Formula  Symmetry  Case  Method  Result  observed
W3Ti2SiC6  P-62m  -  PBEsol  formation energy -0.12 eV per atom  -
In2AlNP2  P3m1  -  MACE-MPA-0 (machine-learned potential)  elastic constant C44 26.02 GPa; Poisson's ratio (Hill average) 0.317; Vickers hardness (empirical estimate) 5.124 GPa; longitudinal speed of sound in a polycrystal 5.350 km/s; transverse speed of sound in a polycrystal 2.768 km/s; elastic Debye temperature 335.5 K  -
Li2CrO3  Cc  -  LDA  net magnetic moment 0.33 μB per atom  -
wurtzite CdS(11-20) surface  -  slab thickness = 4.1 Å  HSE06@PBE  ionization potential 6.81 eV  CdS (P63mc): ionisation energy = 7.21 eV
Sc3In3AlGaN8  Cm  -  LDA  formation energy -1.05 eV per atom  -
ScAlO3(11-20) surface  R3m  slab thickness = 8.0 Å  PBEsol  electron affinity 2.42 eV  -
W2AlGaB2  C2  -  PBE  density of states within about 0.4 eV of the Fermi level 0.215 states/eV per atom  -
ZnS  R3m  phosphorus dopant on a sulfur site, -1% (111) epitaxial strain, dopant fraction 1/16  PBEsol  lattice constant a 3.748 Å; lattice constant c 9.348 Å; mean distance from the doped site to its 4 nearest neighbours 2.278 Å; change in volume per atom 0.117 %  -